formula  case  functional  remark  result
H-covered 2×2 In₀.₅Ga₀.₅P(001) surface  reaction PH3(g) + H* → PH2* + H2(g) (exchange with a surface group; the molecule's H atom bonds to the surface group's H atom, and the rest of the molecule stays on the surface) at a surface P atom, one H per dimer, 1.28 nm² cell  RPBE//r²SCAN+rVV10  not checked against measurements; one random arrangement of the alloy  precursor-state adsorption energy before reaction (negative = bound) 0.11 eV; overall reaction energy, from separated reactants to separated products 0.72 eV; E(adsorbed products) − E(separated reactants), before desorption 0.70 eV; desorption energy of the gaseous product 0.01 eV
amorphous multicomponent oxide with In, Ga and Zn cations in a mole ratio of 5:1:3  O atom (bonded to 4 In; 3.91 Å from the defect) at an O vacancy holding two H (charge 0; as two H on metals; the missing O was bonded to 3 In and 1 Ga; nearest metals Ga at 1.9 Å, In at 2.3 Å, In at 2.3 Å, In at 2.4 Å and In at 3.5 Å)  LAK on r²SCAN geometries  such values missed their lab check; a learned potential made the glass  C_Q(¹⁷O) 2.39 MHz
gaseous ScCl2⁺  singlet, cation of: scandium dichloride  ωB97X-D3(BJ)  -  center-to-ligand Sc-Cl separation 2.181 Å; bond angle ∠(Cl–Sc–Cl) 117 deg
amorphous In₂O₃  In atom (neighbours O at 2.03, 2.05, 2.15, 2.20 and 2.22 Å; nearest metal In at 3.12 Å; 2.31 Å from the defect) at an O vacancy (charge +2; the missing O was bonded to 4 In; nearest metals In at 1.9 Å, In at 2.3 Å, In at 2.6 Å, In at 2.8 Å and In at 3.0 Å)  HSE06 ΔSCF on r²SCAN geometries  not checked against measurements; a learned potential made the glass; without the cell's charged background, about 0.2 eV higher per unit of positive charge  In 3d BE shift vs. mean In BE of the defect-free film 0.50 eV
gas-phase dissociation MgH(NEtMe)⁻ → MgH + NEtMe⁻  -  ωB97M-V//ωB97X-D3(BJ)  not checked against measurements  fragmentation energy at 0 K 2.50 eV
step in which adsorbed N₂H₄ and adsorbed O react to give adsorbed NH₂NH and adsorbed OH on Mo(111)  -  RPBE//rev-vdW-DF2  not checked against measurements  reaction energy with each species adsorbed separately -0.66 eV
short-circuited Mo(110)/wurtzite Al₀.₇₅Sc₀.₂₅N(0001)/Mo(110) capacitor  t = 8 cation layers, ordered zigzag chains of minority cations, bcc Mo strained to film, monodomain, abrupt interfaces  HSE06 band edges on the r²SCAN+rVV10 line-up  this method missed its lab check; the electrode is strained by up to 6.3%  Φn (P pointing away from the interface) 1.78 eV; electron injection barrier at the electrode to which the polarization points 2.58 eV; p-type SBH (polarization away from the interface) 3.35 eV; Schottky barrier for holes ΦBp (P toward the contact) 2.54 eV
Al–I bond cleavage in Al(CH₃CH(CH₃)O)I2* to give Al(CH₃CH(CH₃)O)I* and I* on the Al-terminated γ-TiAl(110) surface  -  r²SCAN+rVV10//rev-vdW-DF2  this method puts whole depositions too far uphill; the slab's lower magnetic state isn't used  reaction energy with each species adsorbed separately 0.19 eV